DFT results

We ran r2SCAN+rVV10 on ScCoC2 (P4/nmm) and found that its atomic volume is 9.9 Å³/atom.
When Sr<sub>2</sub>CdBr<sub>6</sub> (#166) is calculated with HSE06+D3, the magnetic moment per atom is 0.00 Bohr magnetons per atom.